When hexagonal Co2 Ge2 Pd1 Ru1 in P-6m2 (at 20 GPa) is calculated with PET-OMat-S (machine-learned potential), the volume per atom is 12.2 A^3/atom.